| crystal | case | method | remark | result |
|---|---|---|---|---|
| H atom transfer from adsorbed CHCHNH to the Si-terminated NiSi2(111) surface, leaving CHCHN* | - | harmonic transition-state theory on rev-vdW-DF2 | this method missed its lab check on barriers | log10 k_fwd (s⁻¹) at 200 °C 1.9; log10 k_fwd (s⁻¹) at 300 °C 3.8; log10 k_fwd (s⁻¹) at 400 °C 5.2; log10 of the reverse rate coefficient in s⁻¹ per surface site at 300 °C, for unit coverages of the reacting species 8.1 |
| the reaction SiCH3* → CH3* + Si* on Si-terminated Mo3Si(110) | - | harmonic transition-state theory on r2SCAN+rVV10//rev-vdW-DF2 | the same calculation in rev-vdW-DF2 missed its lab check on barriers | log10 k_fwd (s⁻¹) at 200 °C 0.3; log10 k_fwd (s⁻¹) at 300 °C 2.4; log10 k_fwd (s⁻¹) at 400 °C 3.8; log10 of the reverse rate coefficient in s⁻¹ per surface site at 300 °C, for unit coverages of the reacting species 3.7 |
| H-transfer step from adsorbed CH3C to the Rh(111) surface, CH3C* → CH2C* + H* | - | harmonic transition-state theory on r2SCAN+rVV10//rev-vdW-DF2 | the same calculation in rev-vdW-DF2 missed its lab check on barriers; the slab's lower magnetic state isn't used | log10 k_fwd (s⁻¹) at 200 °C 5.0; log10 k_fwd (s⁻¹) at 300 °C 6.4; log10 k_fwd (s⁻¹) at 400 °C 7.3; log10 of the reverse rate coefficient in s⁻¹ per surface site at 300 °C, for unit coverages of the reacting species 7.1 |
| reaction NbCp2* + H* → Nb(Cp)* + CpH* on Si-terminated NbSi2(10-12) | - | harmonic transition-state theory on optB88-vdW//rev-vdW-DF2 | the same calculation in rev-vdW-DF2 missed its lab check on barriers; a lower path, on which other bonds change too, may exist; the barrier may be far too high, as the path may not begin at the reactant's lowest pose; only an estimate, as no saddle converged | 200 °C forward rate constant per site at unit coverages, log10(k/s⁻¹) -2.8; 300 °C forward rate constant per site at unit coverages, log10(k/s⁻¹) 0.0; 400 °C forward rate constant per site at unit coverages, log10(k/s⁻¹) 2.0; log10 of the reverse rate coefficient in s⁻¹ per surface site at 300 °C, for unit coverages of the reacting species -8.8 |
| CH3N(CH2)CH2CHN(CH2)CH3* → CH3NCH2CHN(CH2)CH3* + CH2* on Co/Si-terminated CoSi(100) | - | harmonic transition-state theory on optB88-vdW//rev-vdW-DF2 | the same calculation in rev-vdW-DF2 missed its lab check on barriers | log10 k_fwd (s⁻¹) at 200 °C 3.0; log10 k_fwd (s⁻¹) at 300 °C 4.8; log10 k_fwd (s⁻¹) at 400 °C 6.2; log10 of the reverse rate coefficient in s⁻¹ per surface site at 300 °C, for unit coverages of the reacting species 1.5 |
| H-transfer step from adsorbed CCHCHCHC to the Mo(110) surface, CCHCHCHC* → CCHCHCC* + H* | - | harmonic transition-state theory on optB88-vdW//rev-vdW-DF2 | the same calculation in rev-vdW-DF2 missed its lab check on barriers | log10 k_fwd (s⁻¹) at 200 °C 6.7; log10 k_fwd (s⁻¹) at 300 °C 7.8; log10 k_fwd (s⁻¹) at 400 °C 8.6; log10 of the reverse rate coefficient in s⁻¹ per surface site at 300 °C, for unit coverages of the reacting species 4.0 |
| reaction CH3C* → CH3* + C* on Si-terminated TiSi(210) (axes b < c < a) | - | harmonic transition-state theory on rev-vdW-DF2 | this method missed its lab check on barriers | log10 k_fwd (s⁻¹) at 200 °C -8.1; log10 k_fwd (s⁻¹) at 300 °C -4.3; log10 k_fwd (s⁻¹) at 400 °C -1.5 |
| reaction Cu(acac)2* → Cu(acac)* + acac* on Al-terminated θ-CuAl2(001) precovered with 1.6 acac per nm² | 1.83 nm² cell, acac: acetylacetonate | harmonic transition-state theory on r2SCAN+rVV10//rev-vdW-DF2 | the same calculation in rev-vdW-DF2 missed its lab check on clean surfaces' barriers; the surface itself rearranges; the layer rearranges into a higher form than its reference, and a lower one may exist; it may split as it lands; the barrier may be far too high, as the path may not begin at the reactant's lowest pose; the saddle has no imaginary mode on a rigid slab; may be too fast, as any rise to the separated fragments isn't counted | log10 k_fwd (s⁻¹) at 200 °C 5.8; log10 k_fwd (s⁻¹) at 300 °C 6.9; log10 k_fwd (s⁻¹) at 400 °C 7.7 |
| Al(N(CH3)2)2* + TaF5* → Al(N(CH3)2)2F* + TaF4* on the Al-terminated Al3Ta(110) surface | - | harmonic transition-state theory on r2SCAN+rVV10//rev-vdW-DF2 | the same calculation in rev-vdW-DF2 missed its lab check on barriers | 200 °C forward rate constant per site at unit coverages, log10(k/s⁻¹) 11.3; 300 °C forward rate constant per site at unit coverages, log10(k/s⁻¹) 11.5; 400 °C forward rate constant per site at unit coverages, log10(k/s⁻¹) 11.6; log10 of the reverse rate coefficient in s⁻¹ per surface site at 300 °C, for unit coverages of the reacting species 3.6 |
| reaction Ru(EtCp)* + O* → Ru(cyclo[C(CH2CH3)CCHCHCH])* + OH* on Ru(10-15) | - | harmonic transition-state theory on optB88-vdW//rev-vdW-DF2 | the same calculation in rev-vdW-DF2 missed its lab check on barriers; the barrier may be far too high, as the path may not begin at the reactant's lowest pose | 200 °C forward rate constant per site at unit coverages, log10(k/s⁻¹) -2.4; 300 °C forward rate constant per site at unit coverages, log10(k/s⁻¹) 0.4; 400 °C forward rate constant per site at unit coverages, log10(k/s⁻¹) 2.3; log10 of the reverse rate coefficient in s⁻¹ per surface site at 300 °C, for unit coverages of the reacting species 4.4 |
| PO* → O* + P* on Ru/Si-terminated CsCl-type RuSi(110) | - | harmonic transition-state theory on RPBE//rev-vdW-DF2 | - | log10 k_fwd (s⁻¹) at 200 °C 3.1; log10 k_fwd (s⁻¹) at 300 °C 4.9; log10 k_fwd (s⁻¹) at 400 °C 6.1; log10 of the reverse rate coefficient in s⁻¹ per surface site at 300 °C, for unit coverages of the reacting species 6.6 |
| the reaction CHCCCHCHC* → CHCHCCCH* + C* on Ni/Si-terminated NiSi(111) | - | harmonic transition-state theory on optB88-vdW//rev-vdW-DF2 | the same calculation in rev-vdW-DF2 missed its lab check on barriers | log10 k_fwd (s⁻¹) at 200 °C -0.1; log10 k_fwd (s⁻¹) at 300 °C 2.3; log10 k_fwd (s⁻¹) at 400 °C 3.9 |
| the reaction CH2N* → CH2* + N* on Al/Sc-terminated Al3Sc(111) | - | harmonic transition-state theory on r2SCAN+rVV10//rev-vdW-DF2 | the same calculation in rev-vdW-DF2 missed its lab check on barriers | log10 k_fwd (s⁻¹) at 200 °C 1.1; log10 k_fwd (s⁻¹) at 300 °C 3.2; log10 k_fwd (s⁻¹) at 400 °C 4.6; log10 of the reverse rate coefficient in s⁻¹ per surface site at 300 °C, for unit coverages of the reacting species -4.4 |
| cyclo[CH(O)CHCHCHCHCHCHCH]* → cyclo[C(O)CHCHCHCHCHCHCH]* + H* on Cu(111) | - | harmonic transition-state theory on optB88-vdW//rev-vdW-DF2 | the same calculation in rev-vdW-DF2 missed its lab check on barriers | log10 k_fwd (s⁻¹) at 200 °C 7.7; log10 k_fwd (s⁻¹) at 300 °C 8.8; log10 k_fwd (s⁻¹) at 400 °C 9.5; log10 of the reverse rate coefficient in s⁻¹ per surface site at 300 °C, for unit coverages of the reacting species 3.5 |
| the reaction Ta(HCl)(NH)Cl4* → Ta(NH)Cl4* + HCl* on N-terminated ε-TaN(10-11) | - | harmonic transition-state theory on rev-vdW-DF2 | this method missed its lab check on barriers; a lower path, on which other bonds change too, may exist; a reactant or product has no intact minimum; further bonds break past the saddle | log10 k_fwd (s⁻¹) at 200 °C 6.3; log10 k_fwd (s⁻¹) at 300 °C 7.4; log10 k_fwd (s⁻¹) at 400 °C 8.2 |
| reaction Al(CH3)* + H* → Al* + CH4* on Al-terminated γ-TiAl(110) | - | harmonic transition-state theory on optB88-vdW//rev-vdW-DF2 | the same calculation in rev-vdW-DF2 missed its lab check on barriers | 200 °C forward rate constant per site at unit coverages, log10(k/s⁻¹) -11.6; 300 °C forward rate constant per site at unit coverages, log10(k/s⁻¹) -7.3; 400 °C forward rate constant per site at unit coverages, log10(k/s⁻¹) -4.3; log10 of the reverse rate coefficient in s⁻¹ per surface site at 300 °C, for unit coverages of the reacting species -0.4 |
| H-transfer step from adsorbed Ir(C2H5)F5 to the Ir(111) surface, Ir(C2H5)F5* → Ir(C2H4)F5* + H* | - | harmonic transition-state theory on RPBE//rev-vdW-DF2 | further bonds break past the saddle | log10 k_fwd (s⁻¹) at 200 °C 0.0; log10 k_fwd (s⁻¹) at 300 °C 2.1; log10 k_fwd (s⁻¹) at 400 °C 3.6; log10 of the reverse rate coefficient in s⁻¹ per surface site at 300 °C, for unit coverages of the reacting species -0.1 |
| W(110) surface reaction AlH(N(CH3)2) → AlH + N(CH3)2 (all species adsorbed) | - | harmonic transition-state theory on RPBE//rev-vdW-DF2 | - | log10 k_fwd (s⁻¹) at 200 °C 6.8; log10 k_fwd (s⁻¹) at 300 °C 8.0; log10 k_fwd (s⁻¹) at 400 °C 8.8; log10 of the reverse rate coefficient in s⁻¹ per surface site at 300 °C, for unit coverages of the reacting species 7.6 |
| dissociation of Mo(HBr)(NH2)Br3* into Mo(NH2)Br3* and HBr* on Mo/N-terminated β-Mo2N(001) | - | harmonic transition-state theory on r2SCAN+rVV10//rev-vdW-DF2 | the same calculation in rev-vdW-DF2 missed its lab check on barriers; may include the slab's own magnetism | log10 k_fwd (s⁻¹) at 200 °C 11.4; log10 k_fwd (s⁻¹) at 300 °C 11.8; log10 k_fwd (s⁻¹) at 400 °C 12.0; log10 of the reverse rate coefficient in s⁻¹ per surface site at 300 °C, for unit coverages of the reacting species 9.7 |
| the reaction Co(CH2CHCH)(CO)3* → Co(CO)3* + CH2CHCH* on Si-terminated CoSi2(111) | - | harmonic transition-state theory on RPBE//rev-vdW-DF2 | further bonds break past the saddle | log10 k_fwd (s⁻¹) at 200 °C 8.5; log10 k_fwd (s⁻¹) at 300 °C 9.3; log10 k_fwd (s⁻¹) at 400 °C 9.8; log10 of the reverse rate coefficient in s⁻¹ per surface site at 300 °C, for unit coverages of the reacting species 2.0 |
| reaction CH3NCH2* → CH3NCH* + H* on Si-terminated ZrSi2(021) (axes c < a < b) | - | harmonic transition-state theory on r2SCAN+rVV10//rev-vdW-DF2 | the same calculation in rev-vdW-DF2 missed its lab check on barriers | log10 k_fwd (s⁻¹) at 200 °C 5.6; log10 k_fwd (s⁻¹) at 300 °C 7.0; log10 k_fwd (s⁻¹) at 400 °C 8.0; log10 of the reverse rate coefficient in s⁻¹ per surface site at 300 °C, for unit coverages of the reacting species 2.5; common logarithm of the reaction probability per molecule striking the surface from the gas at 300 °C 0.0 |
| the reaction Ni(tmeda)Cl2* + AlH3* → Ni(tmeda)Cl* + AlH3Cl* on Al/Ni-terminated NiAl(110) | tmeda: tetramethylethylenediamine | harmonic transition-state theory on optB88-vdW//rev-vdW-DF2 | the same calculation in rev-vdW-DF2 missed its lab check on barriers; the saddle has no imaginary mode on a rigid slab; further bonds break past the saddle | 200 °C forward rate constant per site at unit coverages, log10(k/s⁻¹) 11.9; 300 °C forward rate constant per site at unit coverages, log10(k/s⁻¹) 12.1; 400 °C forward rate constant per site at unit coverages, log10(k/s⁻¹) 12.2; log10 of the reverse rate coefficient in s⁻¹ per surface site at 300 °C, for unit coverages of the reacting species 0.0 |
| (CH3)3CNH* → (CH3)3CN* + H* on the Si-terminated tetragonal MoSi2(112) surface | - | harmonic transition-state theory on optB88-vdW//rev-vdW-DF2 | the same calculation in rev-vdW-DF2 missed its lab check on barriers | log10 k_fwd (s⁻¹) at 200 °C -1.6; log10 k_fwd (s⁻¹) at 300 °C 0.8; log10 k_fwd (s⁻¹) at 400 °C 2.6; log10 of the reverse rate coefficient in s⁻¹ per surface site at 300 °C, for unit coverages of the reacting species -1.2 |
| reaction TiBr4* → TiBr3* + Br* on Si-terminated C54-TiSi2(111) precovered with 8.8 Br per nm² | 1.36 nm² of surface per periodic cell | harmonic transition-state theory on rev-vdW-DF2 | this method missed its lab check on clean surfaces' barriers; the surface itself rearranges; it may split as it lands; the layer has a lower arrangement that the search missed; the barrier may be too high, as the path starts above the reactants' lowest state; the layer rearranges into a higher form than its reference, and a lower one may exist; the search may have missed a lower arrangement of the layer; may include a further rebuilding of the surface; the layer is metastable; DFT didn't follow the whole path; may be too fast, as any rise to the separated fragments isn't counted | log10 k_fwd (s⁻¹) at 200 °C -16.5; log10 k_fwd (s⁻¹) at 300 °C -11.6; log10 k_fwd (s⁻¹) at 400 °C -8.1 |
| reaction Co(acac)2* → Co(acac)* + acac* on Al/Co-terminated CoAl(110) precovered with 5.0 CH3 per nm² | 1.6 nm² cell, acac: acetylacetonate | harmonic transition-state theory on rev-vdW-DF2 | this method missed its lab check on clean surfaces' barriers; the layer rearranges into a higher form than its reference, and a lower one may exist; getting through the layer probably has a higher barrier; only an estimate, as no saddle converged; may be too fast, as any rise to the separated fragments isn't counted | log10 k_fwd (s⁻¹) at 200 °C 7.8; log10 k_fwd (s⁻¹) at 300 °C 8.5; log10 k_fwd (s⁻¹) at 400 °C 9.0; common logarithm of the reaction probability per surface collision from the gas phase at 300 °C, layer blocking not included -1.5 |
| reaction Al(N(CH3)2)2(Cp)* → Al(N(CH3)2)(Cp)* + N(CH3)2* on Al-terminated RuAl(100) | - | harmonic transition-state theory on RPBE//rev-vdW-DF2 | - | log10 k_fwd (s⁻¹) at 200 °C 6.2; log10 k_fwd (s⁻¹) at 300 °C 7.5; log10 k_fwd (s⁻¹) at 400 °C 8.4; log10 of the reverse rate coefficient in s⁻¹ per surface site at 300 °C, for unit coverages of the reacting species 7.1; common logarithm of the reaction probability per molecule striking the surface from the gas at 300 °C -5.3 |
| reaction Ti(CH3)2Cp2* → Ti(cyclo[CCHCHCHCH])(CH3)2(Cp)* + H* on Al-terminated Al3Ti(110) | - | harmonic transition-state theory on optB88-vdW//rev-vdW-DF2 | the same calculation in rev-vdW-DF2 missed its lab check on barriers; it probably has a faster way to split | log10 k_fwd (s⁻¹) at 200 °C 1.1; log10 k_fwd (s⁻¹) at 300 °C 3.1; log10 k_fwd (s⁻¹) at 400 °C 4.5; log10 of the reverse rate coefficient in s⁻¹ per surface site at 300 °C, for unit coverages of the reacting species 2.6; common logarithm of the reaction probability per molecule striking the surface from the gas at 300 °C -8.1 |
| reaction SiF2(a) → SiF(a) + F(a) on RhSi(011) in the MnP structure with Si termination (axes b < a < c) | - | harmonic transition-state theory on optB88-vdW//rev-vdW-DF2 | the same calculation in rev-vdW-DF2 missed its lab check on barriers | log10 k_fwd (s⁻¹) at 200 °C 7.5; log10 k_fwd (s⁻¹) at 300 °C 8.4; log10 k_fwd (s⁻¹) at 400 °C 9.1; log10 of the reverse rate coefficient in s⁻¹ per surface site at 300 °C, for unit coverages of the reacting species 9.3; common logarithm of the reaction probability per molecule striking the surface from the gas at 300 °C 0.0 |
| Cl atom transfer from adsorbed CH3Cl to the Si-terminated TaSi2(10-12) surface, leaving CH3* | - | harmonic transition-state theory on RPBE//rev-vdW-DF2 | a structure isn't fully relaxed; the reactant is unbound in this method, so this means little | log10 k_fwd (s⁻¹) at 200 °C 5.4; log10 k_fwd (s⁻¹) at 300 °C 6.8; log10 k_fwd (s⁻¹) at 400 °C 7.9 |
| IrCl(CO)3 + AlH2 → Ir(CO)3 + AlH2Cl reaction with all species adsorbed on Al/Ir-terminated IrAl(110) | - | harmonic transition-state theory on r2SCAN+rVV10//rev-vdW-DF2 | the same calculation in rev-vdW-DF2 missed its lab check on barriers; a bond is so stretched that an adsorbate may be little more than its pieces; the barrier may be far too high, as the path may not begin at the reactant's lowest pose; only an estimate, as no saddle converged | 200 °C forward rate constant per site at unit coverages, log10(k/s⁻¹) 0.7; 300 °C forward rate constant per site at unit coverages, log10(k/s⁻¹) 2.8; 400 °C forward rate constant per site at unit coverages, log10(k/s⁻¹) 4.3; log10 of the reverse rate coefficient in s⁻¹ per surface site at 300 °C, for unit coverages of the reacting species -11.4 |
| the reaction SiClCH3* → CH3* + SiCl* on Si-terminated tetragonal WSi2(112) | - | harmonic transition-state theory on optB88-vdW//rev-vdW-DF2 | the same calculation in rev-vdW-DF2 missed its lab check on barriers; the surface itself rearranges; a much lower path may exist | log10 k_fwd (s⁻¹) at 200 °C -1.7; log10 k_fwd (s⁻¹) at 300 °C 0.8; log10 k_fwd (s⁻¹) at 400 °C 2.6; log10 of the reverse rate coefficient in s⁻¹ per surface site at 300 °C, for unit coverages of the reacting species -0.3 |